Computed values

HSE06 run on orthorhombic PbZrO3, Sr-for-Zr substitution finished: distance from the Sr atom to its nearest neighbour, O (charge 0) = 2.33 Å, displacement of the Sr atom from the lattice site (charge 0) = 0.24 Å, distance from the Sr atom to its nearest neighbour, O (charge -2) = 2.32 Å, displacement of the Sr atom from the lattice site (charge -2) = 0.16 Å